Simulation summary

1. CaLaPt4In2 in P-6m2: r²SCAN states at the Fermi level 0.39 per eV per atom
2. Mg4Pt15Al in P4/mmm: r²SCAN states at the Fermi level 0.87 per eV per atom
3. LaGa2Sn2 in Cmcm: r²SCAN states at the Fermi level 0.44 per eV per atom
4. Au7ZnIn2Sb2 in I4/mmm: r²SCAN states at the Fermi level 0.36 per eV per atom
5. Ti2NbPt3 in Imma: r²SCAN states at the Fermi level 0.67 per eV per atom
6. Nb2Ru3Al in Cmmm: r²SCAN states at the Fermi level 0.51 per eV per atom
7. TiPdSb in P-62m: r²SCAN states at the Fermi level 0.12 per eV per atom
8. Sc2Pd3Ag3 in P6_3/mmc: r²SCAN states at the Fermi level 0.47 per eV per atom
9. VRu2Rh in P4/mmm: r²SCAN states at the Fermi level 0.93 per eV per atom
10. Rb3Ag2Br7 in I4/mmm: r²SCAN+rVV10 states at the Fermi level 0.18 per eV per atom
11. Ni3ZnB in P6_3/mmc: r²SCAN states at the Fermi level 0.55 per eV per atom
12. AgTeSe3 in C2/m: r²SCAN+rVV10 states at the Fermi level 0.25 per eV per atom
13. MoNi3Pt3 in P6_3/m: r²SCAN states at the Fermi level 0.72 per eV per atom
14. Pd6AgZn in P4/mmm: r²SCAN states at the Fermi level 1.03 per eV per atom
15. Cu2NiSiSe4 in Fmm2: r²SCAN states at the Fermi level 0.20 per eV per atom
16. VWMo in Cm: r²SCAN states at the Fermi level 0.49 per eV per atom
17. Zr2Ni2In in P4_2/mnm: r²SCAN states at the Fermi level 0.57 per eV per atom
18. Sc4Co2RhGa in R-3m: r²SCAN states at the Fermi level 0.27 per eV per atom
19. Pd8Sn2Bi in C2/m: r²SCAN states at the Fermi level 0.41 per eV per atom
20. CaTaRh2 in P4/mmm: r²SCAN states at the Fermi level 0.68 per eV per atom
21. Ni6Zn5Si in Immm: r²SCAN states at the Fermi level 0.37 per eV per atom
22. Ti2Nb2Rh in I4/mmm: r²SCAN states at the Fermi level 0.89 per eV per atom
23. HfFePt2 in P4/mmm: r²SCAN states at the Fermi level 0.38 per eV per atom
24. MgCrRh6 in P4/mmm: r²SCAN states at the Fermi level 1.00 per eV per atom